First-principles data

crystal, symmetry, case, functional, remark, result
(010) orthorhombic Cd3S2Te surface, "Imm2, No. 44", t_film = 19.3 Å, DFT-HSE06, -, surface formation energy 0.40 J m⁻²
rhombohedral AuLaS2, "R-3m, No. 166", -, DFT-r2SCAN, -, volume 31.1 Å³/atom
orthorhombic ordered In0.375Ga0.625P0.875As0.125, "Pmm2, No. 25", "neutral indium on the phosphorus site (site 1 of 7), supercell of 32 atoms", DFT-r2SCAN, -, average outward relaxation of the first-neighbor shell around the defect 0.194 Å; max. displacement of host atoms 0.202 Å
D022 TaAl3, I4/mmm, -, r²SCAN+SOC, -, DOS within ~0.4 eV of EF 0.165 states/eV per atom
monoclinic HgMg4PbSe4Te2, "Cm, No. 8", -, DFT-PBEsol, -, arithmetic mean of the Voigt and Reuss shear moduli 9.60 GPa; Young's modulus (Voigt–Reuss–Hill average) 26.65 GPa; highest zone-center phonon frequency of the computed cell 294.1 1/cm; mixing energy relative to Mg2PbSe2Te and Mg2HgSe2Te in the Cmc21 structure 14.92 meV atom⁻¹; Voigt-Reuss-Hill Poisson ratio ν_VRH 0.389; longitudinal sound speed in the polycrystalline material 3.275 km/s
Hf2TiS2Se4, P-3m1, "neutral Ti-on-Hf antisite, 36-atom cell", DFT-r2SCAN, "doubtful: the average over energy may be far from the value at the Fermi level itself, and can even change the other way", DOS within ~0.4 eV of EF 0.219 states/eV per atom
tetragonal AuSb2Sn3, "I4/mmm, No. 139", "neutral missing gold atom, supercell of 30 atoms", DFT-HSE06, -, DOS within ~0.4 eV of EF 0.428 states/eV per atom
orthorhombic ordered Cd0.5Hg0.25Zn0.25S, "Pmm2, No. 25", "neutral zinc on the cadmium site, supercell of 32 atoms", r²SCAN+SOC, -, calculated widest DOS gap near the Fermi level EF 1.135 eV; calculated energy of the lowest unoccupied state relative to the highest occupied state 1.135 eV